cubic ScCu4In [#216] | HSE03 (remark: without LO-TO splitting) | highest-frequency Γ mode without LO–TO splitting 291 cm⁻¹